DFT results

At the hybrid DFT (HSE06) level, GdF3 (P63/mmc) shows a maximum local spin moment of 6.845 Bohr magnetons.
According to hybrid DFT (HSE06), Gd3In5O12 (Ia-3d) has a maximum local spin moment of 6.963 Bohr magnetons.
According to DFT-PBEsol, Cs2RbVOF5 (I4mm) has a maximum local spin moment of 0.702 Bohr magnetons.
According to hybrid DFT (HSE06), NiRhF6 (R-3) has a maximum local spin moment of 1.789 Bohr magnetons.